First-principles data

ωB97X-D3(BJ) run on gaseous SiHFCl⁻, singlet, anion of: chlorofluorosilyl radical finished: Hirshfeld charge on Si = -0.15 e, Hirshfeld charge on H = -0.17 e, Hirshfeld charge on F = -0.30 e, Hirshfeld charge on Cl = -0.38 e
ωB97X-D3(BJ) run on gaseous SiMeI3⁺, doublet, rearranged, cation of: triiodo(methyl)silane finished: Hirshfeld charge on Si = 0.29 e, lowest I Hirshfeld atomic charge = 0.12 e, most positive Hirshfeld charge on a single I atom = 0.27 e, Si Hirshfeld spin population = 0.01, lowest Hirshfeld spin population (Nα − Nβ) on one I atom = 0.00, maximum Hirshfeld Nα − Nβ on one I atom = 0.50
ωB97X-D3(BJ) run on gaseous SiClI, name: chloroiodosilylene finished: Hirshfeld charge on Si = 0.23 e, Hirshfeld charge on Cl = -0.13 e, Hirshfeld charge on I = -0.10 e
ωB97X-D3(BJ) run on gaseous Si(allyl)Cl3⁺, doublet, cation of: (allyl)trichlorosilane finished: Hirshfeld charge on Si = 0.41 e, net charge on the allyl group from Hirshfeld population analysis = 0.60 e, lowest Cl Hirshfeld atomic charge = -0.01 e, most positive Hirshfeld charge on a single Cl atom = 0.01 e, Si Hirshfeld spin population = 0.08, Hirshfeld spin population on the allyl ligand = 0.86